First-principles data

Ba2Zn2In (Cmmm) was studied in r²SCAN, where its plasma frequency equals 3.72 eV, its rms Fermi velocity equals 5.26 ×10⁵ m/s, its resistivity times mean free path equals 19.5 ×10⁻¹⁶ Ω m², its lowest plasma frequency equals 2.43 eV, its highest plasma frequency equals 4.23 eV and its resistivity times mean free path along best axis equals 14.5 ×10⁻¹⁶ Ω m².

Within r²SCAN, Sc2Rh2Zn (Immm) is found to have a plasma frequency of 4.35 eV, a rms Fermi velocity of 4.84 ×10⁵ m/s, a resistivity times mean free path of 13.4 ×10⁻¹⁶ Ω m², a lowest plasma frequency of 3.42 eV, a highest plasma frequency of 5.34 eV and a resistivity times mean free path along best axis of 9.11 ×10⁻¹⁶ Ω m².

Within r²SCAN, ScCuZn (P-62m) is found to have a plasma frequency of 4.83 eV, a rms Fermi velocity of 4.80 ×10⁵ m/s, a resistivity times mean free path of 11.0 ×10⁻¹⁶ Ω m², a lowest plasma frequency of 4.25 eV, a highest plasma frequency of 5.83 eV and a resistivity times mean free path along best axis of 6.86 ×10⁻¹⁶ Ω m².

Within r²SCAN, YH3 (Fm-3m) is found to have a plasma frequency of 1.49 eV, a rms Fermi velocity of 3.09 ×10⁵ m/s and a resistivity times mean free path of 83.3 ×10⁻¹⁶ Ω m².

Within r²SCAN, MoCrMn (Imma) is found to have a plasma frequency of 3.31 eV, a rms Fermi velocity of 2.30 ×10⁵ m/s, a resistivity times mean free path of 11.4 ×10⁻¹⁶ Ω m², a lowest plasma frequency of 2.78 eV, a highest plasma frequency of 3.88 eV and a resistivity times mean free path along best axis of 8.83 ×10⁻¹⁶ Ω m².

Within r²SCAN, Ti3V3C (Fd-3m) is found to have a plasma frequency of 1.71 eV, a rms Fermi velocity of 1.24 ×10⁵ m/s, a resistivity times mean free path of 24.3 ×10⁻¹⁶ Ω m² and a spin polarisation of current of -32 %.

Within r²SCAN+rVV10, BaTe5 (Cmmm) is found to have a plasma frequency of 3.75 eV, a rms Fermi velocity of 6.04 ×10⁵ m/s, a resistivity times mean free path of 24.3 ×10⁻¹⁶ Ω m², a lowest plasma frequency of 2.44 eV, a highest plasma frequency of 5.04 eV and a resistivity times mean free path along best axis of 13.7 ×10⁻¹⁶ Ω m².

Within r²SCAN+U+rVV10, NaCu2MnBr6 (C2/c) is found to have a plasma frequency of 0.91 eV, a rms Fermi velocity of 1.22 ×10⁵ m/s, a resistivity times mean free path of 81.3 ×10⁻¹⁶ Ω m², a lowest plasma frequency of 0.60 eV, a highest plasma frequency of 1.07 eV and a resistivity times mean free path along best axis of 63.1 ×10⁻¹⁶ Ω m².

Within r²SCAN+rVV10, IrVTe4 (Cm) is found to have a plasma frequency of 1.87 eV, a rms Fermi velocity of 2.63 ×10⁵ m/s, a resistivity times mean free path of 40.0 ×10⁻¹⁶ Ω m², a lowest plasma frequency of 1.10 eV, a highest plasma frequency of 2.59 eV and a resistivity times mean free path along best axis of 21.3 ×10⁻¹⁶ Ω m².

Within r²SCAN, AuInGa (P4/nmm) is found to have a plasma frequency of 7.23 eV, a rms Fermi velocity of 12.2 ×10⁵ m/s, a resistivity times mean free path of 11.8 ×10⁻¹⁶ Ω m², a lowest plasma frequency of 7.10 eV, a highest plasma frequency of 7.30 eV and a resistivity times mean free path along best axis of 11.7 ×10⁻¹⁶ Ω m².

CrB-type ScSi (Cmcm) was studied in r²SCAN, where its plasma frequency equals 4.05 eV, its rms Fermi velocity equals 4.84 ×10⁵ m/s, its resistivity times mean free path equals 14.9 ×10⁻¹⁶ Ω m², its lowest plasma frequency equals 2.37 eV, its highest plasma frequency equals 5.92 eV and its resistivity times mean free path along best axis equals 6.96 ×10⁻¹⁶ Ω m².

Within r²SCAN, LaPd2Sn (P63/mmc) is found to have a plasma frequency of 4.94 eV, a rms Fermi velocity of 5.90 ×10⁵ m/s, a resistivity times mean free path of 12.8 ×10⁻¹⁶ Ω m², a lowest plasma frequency of 4.08 eV, a highest plasma frequency of 5.32 eV and a resistivity times mean free path along best axis of 12.0 ×10⁻¹⁶ Ω m².